{"compound": "Zr2Co4MgZn", "space_group": "Amm2", "method": "HISS", "calculated band gap [eV]": 0.00}
{"compound": "strontium zinc bismuth fluoride (SrZnBiF)", "space_group": "P4/nmm", "system": "biaxially strained by +0.5% in the (001) plane", "method": "rev-vdW-DF2", "calculated band gap [eV]": 0.00}
{"compound": "CaBeAsH", "space_group": "P3m1", "system": "at the lattice parameters of CaBePH", "method": "HSEsol", "calculated band gap [eV]": 1.71}
{"compound": "MoPt2Se5Te", "space_group": "Cm", "system": "+1.5% uniaxial deformation along [010], cell otherwise fixed", "method": "HSE06 hybrid DFT", "calculated band gap [eV]": 0.51}